DFT results

We ran LAK on r2SCAN geometries on an O atom (bonded to 2 In and 1 Ga at 1.81 to 2.15 Å) in amorphous indium-gallium oxide (1:2 In:Ga) (undefected host, quenched structure no. 6) (remark: such values missed their lab check; a learned potential made the glass) and found that its ¹⁷O C_Q is -3.81 MHz. When an O atom (bonded to 4 Ga at 1.89 to 2.12 Å) in amorphous multicomponent oxide with In, Ga and Zn cations in a mole ratio of 1:4:1 (undefected host, quenched structure no. 8) is calculated with LAK on r2SCAN geometries (remark: such values missed their lab check; a learned potential made the glass), the ¹⁷O C_Q is 1.81 MHz. When an O atom (bonded to 2 In and 1 Ga at 1.85 to 2.22 Å) in amorphous In-Ga oxide (In:Ga = 1:1) (defect-free, quenched sample 8) is calculated with r2SCAN with semicore states (remark: such values missed their lab check; a learned potential made the glass), the ¹⁷O C_Q is 4.49 MHz. When an O atom (bonded to 2 Ga and 1 Zn; 2.87 Å from the defect) at two interstitial H from a split H2 (charge 0; as one H on metal and a hydroxyl; the metals nearest to either H are Ga at 1.6 Å, Ga at 2.4 Å, Ga at 2.5 Å, Zn at 2.8 Å and Ga at 3.0 Å) in amorphous gallium-zinc oxide (5:1 Ga:Zn) is calculated with LAK on r2SCAN geometries (remark: such values missed their lab check; a learned potential made the glass), the ¹⁷O C_Q is 5.62 MHz. We ran r2SCAN with semicore states on an O atom (bonded to 2 In and 1 Ga at 1.84 to 2.06 Å) in amorphous In-Ga oxide (In:Ga = 1:5) (defect-free, quenched sample 4) (remark: such values missed their lab check; a learned potential made the glass) and found that its ¹⁷O C_Q is 5.05 MHz. We ran HSE06 on r2SCAN geometries on an O atom (bonded to 1 In, 1 Ga and 1 Zn; 3.47 Å from the defect) at an O vacancy (charge +2; the missing O was bonded to 1 In and 3 Zn; nearest metals Zn at 2.2 Å, Zn at 2.2 Å, Zn at 2.3 Å, In at 2.4 Å and Zn at 3.0 Å) in amorphous multicomponent oxide with In, Ga and Zn cations in a mole ratio of 1:3:6 (remark: such values missed their lab check; a learned potential made the glass; includes a lasting rearrangement of the glass) and found that its ¹⁷O C_Q is 3.04 MHz. When an O atom (bonded to 3 Ga; 2.68 Å from the defect) at an O vacancy (charge +2; the missing O was bonded to 3 Ga; nearest metals Ga at 1.9 Å, Ga at 2.1 Å, Ga at 2.4 Å, Ga at 3.5 Å and Ga at 3.5 Å) in amorphous Ga2O3 is calculated with LAK on r2SCAN geometries (remark: such values missed their lab check; a learned potential made the glass), the ¹⁷O C_Q is 5.53 MHz. When an O atom (bonded to 4 In; to 3 In without the defect; 2.79 Å from the defect) at an O vacancy holding two H (charge 0; as two H on metals; the missing O was bonded to 2 Ga and 1 Zn; nearest metals Ga at 1.6 Å, Ga at 2.1 Å, Zn at 2.1 Å, Ga at 3.2 Å and In at 3.5 Å) in amorphous multicomponent oxide with In, Ga and Zn cations in a mole ratio of 10:1:1 is calculated with HSE06 on r2SCAN geometries (remark: such values missed their lab check; a learned potential made the glass; includes a lasting rearrangement of the glass), the ¹⁷O C_Q is 2.56 MHz. We ran LAK on r2SCAN geometries on an O atom (bonded to 1 Ga and 2 Zn; 3.92 Å from the defect) at interstitial H (charge +1; as a hydroxyl; nearest metals Ga at 2.4 Å, Zn at 2.5 Å, Zn at 2.6 Å, Ga at 2.8 Å and Ga at 3.1 Å) in amorphous gallium-zinc oxide (2:1 Ga:Zn) (remark: such values missed their lab check; a learned potential made the glass) and found that its ¹⁷O C_Q is 5.20 MHz. We ran LAK on r2SCAN geometries on an O atom (bonded to 1 In, 1 Ga and 2 Zn; 2.37 Å from the defect) at an O vacancy holding one H (charge -1; as H on metal; the missing O was bonded to 2 In and 1 Zn; nearest metals In at 1.8 Å, In at 1.9 Å, Zn at 2.2 Å, Ga at 2.8 Å and Ga at 3.0 Å) in amorphous InGaZnO4 (a-InGaZnO4) (remark: such values missed their lab check; a learned potential made the glass; the structure isn't a minimum in HSE06; it may ionize in a larger cell; metals trap two of the electrons, and in HSE06 such forms are almost never as stable as charge +1) and found that its ¹⁷O C_Q is 2.81 MHz. We ran HSE06 on r2SCAN geometries on an O atom (bonded to 4 Zn; 2.97 Å from the defect) (the lower in coupling of 2 such) at an O vacancy with one H 2.3 Å away (charge -1; as H on metal; the missing O was bonded to 1 Ga and 3 Zn; the metals nearest to the vacant site are Zn at 1.3 Å, Ga at 1.5 Å, Zn at 2.0 Å, Zn at 2.4 Å and Zn at 3.5 Å) in amorphous gallium-zinc oxide (1:5 Ga:Zn) (remark: such values missed their lab check; a learned potential made the glass; metals trap two of the electrons, and in HSE06 such forms are almost never as stable as charge +1) and found that its ¹⁷O C_Q is -1.32 MHz. We ran r2SCAN with semicore states on an O atom (bonded to 2 In and 1 Ga at 1.93 to 2.07 Å) in amorphous indium-gallium oxide (3:1 In:Ga) (undefected host, quenched structure no. 5) (remark: such values missed their lab check; a learned potential made the glass) and found that its ¹⁷O C_Q is 3.65 MHz. We ran r2SCAN with semicore states on an O atom (bonded to 2 In and 2 Zn at 1.92 to 2.17 Å) in amorphous indium-zinc oxide (1:1 In:Zn) (undefected host, quenched structure no. 6) (remark: such values missed their lab check; a learned potential made the glass) and found that its ¹⁷O C_Q is 2.04 MHz. When an O atom (bonded to 3 In and 1 Ga at 1.91 to 2.34 Å) in amorphous multicomponent oxide with In, Ga and Zn cations in a mole ratio of 2:1:3 (undefected host, quenched structure no. 7) is calculated with LAK on r2SCAN geometries (remark: such values missed their lab check; a learned potential made the glass), the ¹⁷O C_Q is 1.67 MHz. We ran LAK on r2SCAN geometries on an O atom (bonded to 2 In and 2 Ga at 1.89 to 2.48 Å) in amorphous multicomponent oxide with In, Ga and Zn cations in a mole ratio of 2:1:2 (undefected host, quenched structure no. 7) (remark: such values missed their lab check; a learned potential made the glass) and found that its ¹⁷O C_Q is 1.83 MHz. When an O atom (bonded to 3 In; 2.94 Å from the defect) at interstitial H (charge +1; as a hydroxyl; nearest metals In at 2.4 Å, In at 2.6 Å, Ga at 3.0 Å, In at 3.1 Å and In at 3.3 Å) in amorphous multicomponent oxide with In, Ga and Zn cations in a mole ratio of 3:2:1 is calculated with HSE06 on r2SCAN geometries (remark: such values missed their lab check; a learned potential made the glass), the ¹⁷O C_Q is 4.72 MHz. We ran r2SCAN on an O atom (bonded to 1 In and 2 Zn; 3.78 Å from the defect) at interstitial H (charge +1; as a hydroxyl; nearest metals Zn at 2.4 Å, Zn at 2.5 Å, Zn at 2.5 Å, Zn at 2.6 Å and Zn at 2.6 Å) in amorphous indium-zinc oxide (1:5 In:Zn) (remark: such values missed their lab check; a learned potential made the glass; includes a lasting rearrangement of the glass) and found that its ¹⁷O C_Q is 3.46 MHz and its electric field gradient asymmetry parameter is 0.52. When an O atom (bonded to 2 Ga and 1 Zn; 2.69 Å from the defect) at interstitial H (charge +1; as a hydroxyl; nearest metals Zn at 2.2 Å, Ga at 2.3 Å, Zn at 2.4 Å, Zn at 2.6 Å and Ga at 2.6 Å) in amorphous gallium-zinc oxide (1:1 Ga:Zn) is calculated with r2SCAN (remark: such values missed their lab check; a learned potential made the glass), the ¹⁷O C_Q is 6.20 MHz and the electric field gradient asymmetry parameter is 0.31. We ran LAK on r2SCAN geometries on an O atom (bonded to 2 In and 1 Ga; 3.88 Å from the defect) at interstitial H (charge -1; as a hydroxyl; nearest metals In at 2.6 Å, Zn at 2.8 Å, In at 2.8 Å, In at 2.9 Å and In at 3.0 Å) in amorphous multicomponent oxide with In, Ga and Zn cations in a mole ratio of 3:1:1 (remark: such values missed their lab check; a learned potential made the glass; it may ionize in a larger cell; metals trap two of the electrons, and in HSE06 such forms are almost never as stable as charge +1; includes a lasting rearrangement of the glass) and found that its ¹⁷O C_Q is 4.65 MHz. When an O atom (bonded to 2 In, 1 Ga and 1 Zn; 3.98 Å from the defect) at interstitial H (charge -1; as H on metal; nearest metals Zn at 1.9 Å, In at 1.9 Å, Zn at 2.2 Å, Zn at 2.5 Å and Zn at 3.2 Å) in amorphous multicomponent oxide with In, Ga and Zn cations in a mole ratio of 1:1:4 is calculated with LAK on r2SCAN geometries (remark: such values missed their lab check; a learned potential made the glass; usually not the lowest form at this charge; includes a lasting rearrangement of the glass), the ¹⁷O C_Q is -2.36 MHz. When an O atom (bonded to 3 In; 2.59 Å from the defect) at an O vacancy with one H 4.1 Å away (charge -1; as H on metal; the missing O was bonded to 1 In and 2 Ga; the metals nearest to the vacant site are In at 1.6 Å, In at 1.6 Å, In at 2.9 Å, In at 3.2 Å and Ga at 3.5 Å) in amorphous indium-gallium oxide (2:1 In:Ga) is calculated with LAK on r2SCAN geometries (remark: such values missed their lab check; a learned potential made the glass; metals trap two of the electrons, and in HSE06 such forms are almost never as stable as charge +1), the ¹⁷O C_Q is 5.69 MHz. We ran HSE06 on r2SCAN geometries on an O atom (bonded to 3 In and 1 Zn; 3.53 Å from the defect) at an O vacancy with one H 2.7 Å away (charge -1; as H on metal; the missing O was bonded to 1 In, 1 Ga and 1 Zn; the metals nearest to the vacant site are Ga at 1.6 Å, Zn at 1.7 Å, In at 2.3 Å, Zn at 3.2 Å and Zn at 3.7 Å) in amorphous multicomponent oxide with In, Ga and Zn cations in a mole ratio of 5:1:6 (remark: such values missed their lab check; a learned potential made the glass; it may ionize in a larger cell; metals trap two of the electrons, and in HSE06 such forms are almost never as stable as charge +1) and found that its ¹⁷O C_Q is 3.23 MHz. When an O atom (bonded to 3 In and 1 Zn; 3.01 Å from the defect) at an O vacancy (charge +2; the missing O was bonded to 3 In and 1 Zn; nearest metals Zn at 2.0 Å, In at 2.4 Å, In at 2.5 Å, In at 2.6 Å and In at 3.3 Å) in amorphous In-Zn oxide (In:Zn = 2:1) is calculated with LAK on r2SCAN geometries (remark: such values missed their lab check; a learned potential made the glass), the ¹⁷O C_Q is -3.45 MHz. When an O atom (bonded to 4 In; 4.00 Å from the defect) at an O vacancy with one H 2.4 Å away (charge -1; as H on metal; the missing O was bonded to 2 In and 2 Zn; the metals nearest to the vacant site are In at 1.8 Å, Zn at 2.2 Å, In at 2.4 Å, Zn at 2.4 Å and Zn at 3.5 Å) in amorphous In-Zn oxide (In:Zn = 1:2) is calculated with HSE06 on r2SCAN geometries (remark: such values missed their lab check; a learned potential made the glass; it may ionize in a larger cell; metals trap two of the electrons, and in HSE06 such forms are almost never as stable as charge +1), the ¹⁷O C_Q is 2.53 MHz. We ran r2SCAN with semicore states on an O atom (bonded to 2 Ga and 1 Zn at 1.85 to 1.93 Å) in amorphous multicomponent oxide with In, Ga and Zn cations in a mole ratio of 1:3:2 (undefected host, quenched structure no. 8) (remark: such values missed their lab check; a learned potential made the glass) and found that its ¹⁷O C_Q is 4.81 MHz. When an O atom (bonded to 1 Ga and 2 Zn at 1.80 to 1.99 Å) in amorphous In-Ga-Zn oxide (In:Ga:Zn = 1:1:2) (defect-free, quenched sample 8) is calculated with LAK on r2SCAN geometries (remark: such values missed their lab check; a learned potential made the glass), the ¹⁷O C_Q is -3.52 MHz. We ran r2SCAN with semicore states on an O atom (bonded to 2 Ga and 1 Zn at 1.81 to 1.98 Å) in amorphous In-Ga-Zn oxide (In:Ga:Zn = 2:3:1) (defect-free, quenched sample 6) (remark: such values missed their lab check; a learned potential made the glass) and found that its ¹⁷O C_Q is 4.58 MHz.